VMoS3Se in Cm, monoclinic by r2SCAN+D3(BJ)+SOC → computed band gap 0.00 eV
BaZnO2 (barium zincate) in Pna21, orthorhombic, (100)-oriented surface, 15.8 Å film by HSE06 → computed band gap 2.97 eV
CdZn2STeSe in I212121 by HSE06 → density 5.789 g/cm³, mean distance to the nearest neighbour 2.536 Å, lattice constant a 4.102 Å, lattice constant b 7.080 Å, lattice constant c 19.03 Å, mean distance from Te to its 4 nearest neighbours 2.736 Å
Pd3IrAs8 in R-3, rhombohedral, (0001)-oriented surface, 6.9 Å film by r2SCAN (remark: doubtful: the cells may differ in a second way, such as a distortion that only some of them made, so their differences needn't come from the stated change) → work function 4.92 eV
CuNi3O4 in Fmmm by r2SCAN+rVV10 → formation energy -1.01 eV per atom
La5Au in P4/mmm by SevenNet-0 (machine-learned potential) → elastic constant C44 4.22 GPa, Poisson's ratio (Hill average) 0.430, longitudinal speed of sound in a polycrystal 2.342 km/s, transverse speed of sound in a polycrystal 0.820 km/s, elastic Debye temperature 85.45 K
NdSF in P4/nmm, tetragonal, (100)-oriented surface, 5.8 Å film by PBEsol → ionization energy 4.85 eV
NaNiO6I in P312, (11-20) surface, 9.9 Å film by r2SCAN → surface energy 1.20 J/m²
chalcopyrite cadmium germanium arsenide, N_As defect, 1 in 16 by LDA → computed gap between filled and empty levels 0.149 eV
InKP2S7 in C2, monoclinic, Ge_P defect, 1 in 6 by r2SCAN → lattice constant a 8.886 Å, lattice constant b 10.02 Å, lattice constant c 6.622 Å, mean distance from the doped site to its 4 nearest neighbours 2.222 Å, change in volume per atom 0.992 %
CdRbGeAs2 in P-1, triclinic by MGGAC → computed smallest direct gap 1.575 eV
GaInZn2Sr in I4mm, tetragonal, (100)-oriented surface, 4.4 Å film by r2SCAN+SOC → density of states within about 0.2 eV of the Fermi level 0.560 states/eV per atom